Formula; Symmetry; Method; Depth of the hole polaron level [eV]; Hole self-trapping energy [eV]
KNaLaTaO₅; P4/nmm; r2SCAN; 2.63; 0.976
TiSi2O6; C2/c; r2SCAN; 2.20; 0.725
Mg6TiO8; Fm-3m; r2SCAN+rVV10; 1.87; 0.55
KGa(SO₄)₂ (potassium gallium sulfate); C2/m; r2SCAN; 2.54; 0.948
TlTeF₅; Pnma; r2SCAN+rVV10; 2.64; 1.007